First-principles data

DFT (r2SCAN) run on Sc2ZnSi2 in C2/m finished: mean imaginary dielectric constant ε₂ due to interband transitions at wavelengths of 800 to 2500 nm = 34